We ran r2SCAN+rVV10 on the bcc W(110) / one sheet of h-BN / bcc W(110) junction (listed from the bottom up, matched at 7:9:7 surface cells, strained by up to 1.6%, each crystal's close-packed rows turned from the last one's by 6° then 6°, taking the sheet's zigzag rows) (remark: an idealized interface; a layer is distorted or partly rebuilt) and found that its net Bader charge of the lower W normalized to interface area is 2.6 e/nm², its net Bader charge per area of the h-BN is -4.8 e/nm² and its upper tungsten net Bader charge per unit area is 2.3 e/nm². We ran r2SCAN on the bcc W(110) / 1 atomic plane of rock-salt TiN(001) / bcc W(110) junction (stack listed bottom to top, 15:12:15 surface unit cells, maximum strain 2.2%, twist between close-packed rows of successive crystals 8° then 8°) (remark: an idealized interface; a layer is distorted or partly rebuilt; a lower structure may exist) and found that its net Bader charge of the lower W normalized to interface area is 1.4 e/nm², its Q_Bader/A of the TiN is -3.1 e/nm² and its upper tungsten net Bader charge per unit area is 1.7 e/nm². When the bcc W(110) / Os2Al3-type Ru2Al3(110) junction (listed from the bottom up, matched at 13:3 surface cells, strained by up to 2%, each crystal's close-packed rows turned from the last one's by 1°) is calculated with r2SCAN (remark: an idealized interface), the net Bader charge of the lower W normalized to interface area is -1.3 e/nm² and the net Bader charge per unit area of the upper Ru2Al3 is 1.3 e/nm².